Calculated properties

According to harmonic transition-state theory on optB88-vdW//rev-vdW-DF2, Co(PF3)3* dissociation into Co(PF3)2* and PF3* on the Co/Si-terminated CoSi(100) surface (remark: the same calculation in rev-vdW-DF2 missed its lab check on barriers; a bond is so stretched that an adsorbate may be little more than its pieces; no saddle, as the path falls straight to the products) has a log10 of the backward rate constant in site⁻¹ s⁻¹ at 300 °C and unit coverages of 1.1. At the LAK on r2SCAN geometries level, an O atom (bonded to 3 In and 1 Ga at 1.92 to 2.32 Å) in amorphous oxide with a metal composition of In:Ga:Zn = 3:2:1 (defect-free, melt-quenched sample 1) (remark: such values missed their lab check; a learned potential made the glass) shows a ¹⁷O quadrupole coupling constant (C_Q) of -1.60 MHz. At the r2SCAN+rVV10 level, atomic H adsorbed on bare zinc-blende ZnS(110) (coverage of 0.82 nm⁻²) (remark: a bond of the surface opens) shows a shortest adsorbate–surface H–S distance of 1.34 Å. According to ωB97M(2)//PBE0-D3(BJ), the gas-phase reaction NiCl2(tmeda) → NiCl2 + tmeda (tmeda: tetramethylethylenediamine) (remark: not checked against measurements) has a bond dissociation enthalpy (BDE) at 298 K of 241.2 kJ mol⁻¹. According to r²SCAN, the O atom (of those within 4 Å) whose 1s level changes most at an O vacancy holding one H (charge -1; with two electrons trapped on metals) in amorphous In-Zn-O with In:Zn = 1:5 (remark: such values missed their lab check; a learned potential made the glass; most sites may ionize in a larger cell; most sites are probably less stable than at charge +1) has a mean magnitude of the ¹⁷O quadrupolar coupling constant C_Q over 5 sites of 2.01 MHz, a smallest absolute ¹⁷O quadrupole coupling constant C_Q among 5 sites of 0.97 MHz, an upper end of the range of ¹⁷O C_Q magnitudes across 5 sites of 3.34 MHz and a 1σ variation over 5 sites in the unsigned ¹⁷O NMR quadrupolar coupling C_Q of 0.91 MHz. According to PBE0-D3(BJ), gaseous BMe2(NHMe) has a dipole moment μ of 1.31 D, a HOMO energy level of -7.33 eV, a calculated HOMO/LUMO gap, ΔEH-L of 7.12 eV, an E_ZPE of 349.6 kJ mol⁻¹, a standard molar entropy at 298 K of 348 J/(mol K) and a harmonic ν̃ of the most intense IR band of 1564 1/cm. At the TASK on r2SCAN geometries level, F-43m SiGe containing 2.2×10²⁰ cm⁻³ of P_Si defects (0.926% of Si sites) (chemically ordered alloy, periodic neutral impurities, r2SCAN lattice of the undoped host, spin-orbit coupling neglected) (remark: not checked against measurements) shows a Fermi level relative to the conduction band minimum of the undoped host at the same electron concentration with a jellium background of 0.103 eV. According to PBE0-D3(BJ)/SMD//B3LYP-D4, aqueous germanium–hydrogen bond oxidation in the Ge(SiH3)F2–H cluster model of SiGe with HO2⁻ as the oxidizing agent (reactants plus 3 explicit H2O, etchant conc. 1 M, multistep oxidative route) (remark: this method missed its lab check) has a Gibbs free energy of the reactant complex relative to the separated reactants at 25 °C of 17.1 kJ mol⁻¹, a relative Gibbs energy of the intermediate adduct (25 °C, separated reactants taken as zero) of -25.6 kJ mol⁻¹, a G_rel of TS2 (H–O formation, Ge–H and O–O scission, 25 °C, zero at isolated reactants) of 66.6 kJ mol⁻¹ and a G(product complex) − G(separated reactants) at 25 °C of -423.0 kJ mol⁻¹. According to ωB97X-D3(BJ), the transition state of the gas-phase reaction WCl5 + Si(OH)(NH2)3 → W(OSi(NH2)3)Cl4 + HCl (doublet path; second reactant: a molecular model of a silanol on nitride; surface modeled: silicon nitride) has an incipient H–Cl bond distance of 1.48 Å and a Mayer bond order of the forming H-Cl bond of 0.61. According to RPBE, a substitutional In impurity at the Si site (In_{Si}) in C54 titanium disilicide (space group Fddd, No. 70) (remark: not checked against measurements) has a P_min, lowest principal value of the elastic dipole tensor Pij (P > 0 for expansion) of 8.2 eV, a second-largest principal component of the elastic dipole tensor (positive if the defect expands the lattice) of 10.4 eV and an elastic dipole tensor, max. principal value (> 0 for expansion) of 11.6 eV. According to rev-vdW-DF2, the Si2H6/TiN(100) adsorption system with a bare substrate (molecular adsorbate, areal density 0.86 nm⁻²) has a shortest adsorbate–surface Si–N distance of 1.77 Å. At the transition-state theory on ωB97M(2)//PBE0-D3(BJ) level, the gas-phase reaction Sc(OtBu)3 → Sc(OH)(OtBu)2 + Me2C=CH2 (remark: not checked against measurements) shows a log10 of the high-pressure-limit unimolecular rate constant k∞ in s⁻¹ at 200 °C of -17.5, a log10 of the high-pressure-limit unimolecular rate constant k∞ in s⁻¹ at 300 °C of -12.2 and a log10 of the high-pressure-limit unimolecular rate constant k∞ in s⁻¹ at 400 °C of -8.5.